Computed values

When a 2D slab of tungsten disulfide is calculated with HSE06@PBE, the VBM depth below vacuum is 5.9 eV. We ran PBEsol on Li2La2Ti3O10 (space group I4/mmm) (+2% biaxial strain in the (110) plane) and found that its V/N is 12 Å3/atom. When GaAlAsSb (space group Pmm2) (-1.5% uniaxial strain along [100]) is calculated with PBE+D3, the calculated minimum direct band gap is 0.354 eV. When GeZrO3 (space group Pm-3m) (keeping the GeTiO3 lattice) is calculated with PBE, the average distance from each atom to its closest neighbor is 2.102 angstrom and the average distance from the Zr site to its 6 nearest neighbors is 1.941 angstrom. When Tl2TeCl6 (space group Fm-3m) is calculated with PBE0@PBE, the calculated minimum direct band gap is 4.003 eV. We ran LDA on Cu6SbAsS8 (space group Pm) ((100) biaxial strain, ε = +1.2%) and found that its density of electronic states g(E) within roughly 0.4 eV on either side of the Fermi level is 0.364 states/eV per atom. We ran PET-OMat-S (machine-learned potential) on Ni2InSb (space group P4/mmm) and found that its elastic tensor component C44 is 11.80 GPa, its ν_VRH is 0.449, its polycrystalline longitudinal sound velocity is 3.639 km/s, its transverse elastic wave velocity in the polycrystal is 1.107 km/s and its θD^el is 148.1 K. We ran LDA on ScYAlN3 (space group I4mm) and found that its reciprocal of the direction-averaged inverse hole effective mass is 0.389 m_0. When ordered CaMg0.5Zn1.5O3 (space group R3) ((0001) biaxial strain, ε = -1%) is calculated with PBE+D3(BJ), the calculated minimum direct band gap is 1.740 eV. We ran PBEsol on CdZn2S3 (space group P63mc) and found that its elastic tensor component C33 is 136.0 GPa and its elastic tensor component C44 is 21.85 GPa. When Zn6GaAl3O12 (space group Cm) (+2% biaxial strain in the (001) plane, other dimensions held) is calculated with SevenNet-l3i5 (machine-learned potential), the total energy per atom referenced to zero strain is 9.730 meV/atom and the mean in-plane stress σ∥ (positive = tensile) is 6.738 GPa. When In5AlP6 (space group Cm) is calculated with PBEsol, the reciprocal of the direction-averaged inverse hole effective mass is 0.166 m_0. When ordered GeS0.4Se0.4Te0.2 (space group R-3m) is calculated with PET-OMat-S (machine-learned potential), the bulk modulus K is 55 GPa. We ran PET-OMAD-S (machine-learned potential) on ordered Sn0.75Ge0.25 (space group P-4m2) (biaxially strained by -2.4% in the (001) plane, cell otherwise fixed) (remark: without LO-TO splitting) and found that its top zone-centre optical mode is 224 cm-1. When Si2N2O (space group Cmc21) (-1% uniaxial strain along [001]) is calculated with PBE (remark: without LO-TO splitting), the top zone-centre optical mode is 1041 cm-1. When ordered Mg0.5Zn0.5O (space group P3m1) ((0001) biaxial strain, ε = +2%) is calculated with revPBE, the V/N is 13 Å3/atom.